| Formula | Case | Theory | Remark | E_ads (negative for stable adsorption) [eV] |
|---|---|---|---|---|
| SiMe3(NMe2) adsorbed on hydroxylated monoclinic HfO2(-111), with 2.3 terminal OH, 2.3 bridging OH and 2.3 H2O per nm² | adsorbed as the whole molecule, 0.76 per square nanometre | RPBE-D3//r²SCAN+rVV10 | not checked against measurements | -0.75 |